Simulation summary

InGa₃P₃Sb (112̄0) (space group No. 156), film thickness 10.1 Å
functional: mBEEF
ionization potential: 5.18 eV

La2YIn3Te6 (space group C2/m), (010) surface, 20.0 Å film
functional: HSE06
ionization potential: 3.76 eV

Sr₂MgSb₂ (100) (space group No. 36), film thickness 9.5 Å
functional: GGA-PBEsol
ionization potential: 3.71 eV

RbKNaSb (101̄0) (space group No. 164), film thickness 4.9 Å
functional: GGA-PBEsol
ionization potential: 1.90 eV

MnNiF₆ (112̄0) (space group No. 148), film thickness 9.9 Å
functional: HSE06
ionization potential: 9.10 eV

Cd₂Hg₂ZnTe₅ (100) (space group No. 119), film thickness 9.1 Å
functional: GGA-PBEsol
ionization potential: 5.03 eV

Sn2BiSbTe5 (space group Cm), (010) surface, 12.4 Å film
functional: rSCAN
ionization potential: 4.64 eV

CaYCuTe₃ (010) (space group No. 11), film thickness 8.4 Å
functional: HSE06
ionization potential: 5.33 eV

Na4TlI5 (space group Immm), (010) surface, 6.6 Å film
functional: HISS+SOC
ionization potential: 6.39 eV

Rb₂AgNbS₄ (010) (space group No. 70), film thickness 13.5 Å
functional: rev-vdW-DF2
ionization potential: 4.95 eV

Na₄AgI₅ (112̄0) (space group No. 166), film thickness 6.7 Å
functional: r²SCAN
ionization potential: 5.14 eV

Lu2O3 (space group R-3c), (0001) surface, 9.8 Å film
functional: GGA-PBEsol
ionization potential: 3.34 eV

Zn₂GaNO₂ (100) (space group No. 36), film thickness 4.8 Å
functional: vdW-DF3-opt1
ionization potential: 5.65 eV

YSeO3F (space group P21/c), (001) surface, 10.6 Å film
functional: HSE06
ionization potential: 8.22 eV

MgCdS₂ (010) (space group No. 26), film thickness 14.1 Å
functional: BEEF-vdW
ionization potential: 6.62 eV

ZrBrCl, neutral antisite chlorine on the bromine sublattice (Cl_{Br}) in a sheet, periodic cell with 36 atoms
functional: optB86b-vdW
remark: doubtful
ionization potential: 4.19 eV

BaSr₄O₅ (010) (space group No. 12), film thickness 3.7 Å
functional: r²SCAN
ionization potential: 3.28 eV

Ga2BN3 (space group Imm2), (100) surface, 7.4 Å film
functional: r2SCAN+rVV10
ionization potential: 5.57 eV

SnGe₂Si₂ (100) (space group No. 12), 10.1 Å thick hydrogen-passivated film
functional: r²SCAN
ionization potential: 4.67 eV

MgHg2S3 (space group Imm2), (010) surface, 6.1 Å film
functional: revTPSS
ionization potential: 5.97 eV

Mg2CdZn2Se5 (space group I-4m2), (100) surface, 4.1 Å film
functional: r2SCAN+D4
ionization potential: 6.00 eV

Bi₂S₂Se, 2D form
functional: LDA
ionization potential: 6.41 eV

CdInPS (space group R3m), (11-20) surface, 4.1 Å film
functional: GGA-PBEsol
ionization potential: 5.69 eV

K₂Pb₂AsSb (112̄0) (space group No. 156), film thickness 8.8 Å
functional: HSE06
ionization potential: 2.92 eV

Ag2GeS3 (space group Cc), (010) surface, 6.0 Å film
functional: r2SCAN+D3(BJ)-ATM
ionization potential: 6.00 eV

Li₄OBr₂ (100) (space group No. 139), film thickness 9.7 Å
functional: GGA-PBEsol
ionization potential: 5.63 eV

uranium difluoride dioxide, sulfur replacing fluorine (S_{F}) in a sheet, substituted fraction x = 1/14
functional: GGA-PBEsol
remark: doubtful: the result may have an error that comes from the set-up or the analysis
ionization potential: 8.55 eV

Al₅As₃Sb₂ (112̄0) (space group No. 160), film thickness 6.2 Å
functional: HSE06
ionization potential: 5.54 eV

HfSn₂PtSe₈, 2D form
functional: BEEF-vdW
ionization potential: 5.97 eV

Sb₃AsS₆ (space group No. 26), 2D form, 2-layer slab
functional: r2SCAN+D3(BJ)
remark: doubtful
ionization potential: 5.69 eV

CoOsF₆ (112̄0) (space group No. 148), film thickness 7.8 Å
functional: r²SCAN
ionization potential: 6.76 eV

Sr₂ZnNAs (100) (space group No. 11), film thickness 13.0 Å
functional: HSE12s
ionization potential: 2.52 eV